Simulation summary

| crystal | symmetry | method | net spin moment [μ_B/atom] |
|---|---|---|---|
| rhombohedral Cs2LiScI6 | R-3m | r2SCAN+rVV10 | 0.0 |